[r²SCAN] KSr2Si4O10F (P21/c): magnetic moment = 0.0 μB/atom
[r²SCAN] orthorhombic Ru2Zn2B (Cmcm) (remark: the magnetic order is undecided): magnetic moment = 0.0 μB/atom
[r²SCAN] Ti3Zn2N (P4132): B_0 = 155 GPa
[r²SCAN] monoclinic Fe2Co13(31-1) slab (C2/m): E_surf = 2.8 J m-2
[r²SCAN] orthorhombic Sc2NbCrC3 (Cmcm): B_0 = 187 GPa
[r2SCAN+rVV10] monoclinic Cs2Ge2S5(010) slab (C2/c): E_surf = 0.2 J m-2
[a photodiode's simulation (drift-diffusion, with r2SCANh's gap and AMSET on r2SCAN's bands)] TiZn16Ge15As8P24 (P1), wavelength: 850, thickness: 1000, diameter: 30, bias: 2, gap: own, bands: semilocal: PD bandwidth = 9.03 GHz, quantum efficiency at a wavelength of 850 nm = 2 %, bandwidth-efficiency product = 0.20 GHz, photocurrent density at saturation = 1507.0 A/cm²
[HSE] monoclinic Sr4V4O11 (C2/c): calculated smallest direct gap = 1.68 eV, ρ_calc = 5.19 g cm⁻³, E_hull (compound itself excluded from the hull) = 36 meV per atom
[r2SCAN+rVV10] (NO2)8Tc(AsF6)7F6 (P1): formation energy from the elements = -1.7 eV per atom
[HSE] cubic Sm3ErO6 (Ia-3) (remark: 4f levels left out): calculated bandgap energy = 5.1 eV
[r2SCAN+rVV10] tetragonal ordered Mg0.5Hg0.25Cd0.25Se (I-4): ρ_calc = 5.15 g cm⁻³, E_hull (compound itself excluded from the hull) = 25 meV per atom, cohesive energy of the solid = 3.02 eV per atom
[band alignment in G0W0 (on r2SCAN's bands)] rhombohedral Bi3ScS6(11-20) slab (R-3): G₀W₀ ionisation potential (IP) = 6.18 eV, EA (G0W0) = 3.77 eV, hole barrier height from Si (G0W0, most stable facet) = 0.24 eV, G₀W₀ limiting barrier height for carriers from silicon = 0.24 eV, electron barrier height Φ_e from silicon at the most stable surface calculated with G0W0 = 0.85 eV
[r²SCAN] YNi47Cu16 (I4/mmm) (remark: the magnetic order is undecided): largest local moment = 0.67 μ_B, magnetization = 0.42 T, absolute spin polarisation at the Fermi level = 56 %
[r²SCAN] hexagonal NaNbO2 (P63/mmc) (remark: no self-trapped carrier was found): electron self-trapping energy = 0.00 eV
[r²SCAN] monoclinic Hf2NbC2(11-1) slab (C2/c): work function Φ = 3.5 eV
[r2SCAN+rVV10] monoclinic PtIn7As8S32 (C2) (remark: the magnetic order is undecided): magnetic moment = 0.0 μB/atom